With r2SCAN-L, we obtain for a neutral Al antisite on the Mo site (AlMo) in tetragonal TiMoAl₆ [P4/mmm] (32-atom host supercell) an electronic density of states near the Fermi level (within about 0.4 eV) of 0.347 states/eV per atom.
Calculations on orthorhombic Nb₂N₃ [Pnma] with r2SCAN+SOC yield an electronic density of states near the Fermi level (within about 0.4 eV) of 0.267 states/eV per atom.
With vdW-DF-cx+U, we obtain for a (001)-oriented slab of La₅P₄As (thickness ≈ 11 Å, indexed as {110} in the underlying cubic cell) a work function φ of 3.41 eV.
Calculations on a F atom occupying a B lattice site (F_B) in trigonal VB₂ [P3̄m1] (site fraction 1/36) with OFR2 (remark: doubtful: it includes the strain energy of another functional's geometry) yield an energy of substitution of 2.80 eV.